| formula | system | method | remark | energy of the final state relative to the neutral site alone and H2 in the gas [eV] |
|---|---|---|---|---|
| O-vacancy defect close to the Al2O3 (amorphous)/ZnO(11-20) heterointerface | 1.7 Å into the amorphous Al2O3 from interface 1, total charge 0, reaction: the O vacancy + H2 → 2 H on its cations | RPBE | one path at one site in one model; the products have a lower arrangement; not checked against measurements | 0.42 |
| near-interface oxygen vacancy in a-ZrO2/a-Al2O3 | 0.6 Å into the amorphous ZrO2 from interface 1, total charge 0, reaction: the O vacancy + H2 → 2 H on its cations | r²SCAN | one path at one site in one model; the H2 is bound to the site; an end point may not be fully relaxed; not checked against measurements | -0.63 |